DFT results

| compound | space group | method | formation energy per atom [eV per atom] |
|---|---|---|---|
| Cr3Ta2C2N3 | P3m1 | MACE-MPA-0 (machine-learned potential) | -0.4 |